The reaction Zr(Me2amd)2* + 2 F* → ZrF2(Me2amd)2(g) (Me2amd = N,N'-dimethylacetamidinate) at the added Zr atom (originally bonded to 6 F) on β-phase ZrF₄(100) with a single added ZrF₄ unit (1.54 nm² cell) was studied in r2SCAN+rVV10 (remark: not checked against measurements), where its desorption energy of the etch product equals 3.16 eV.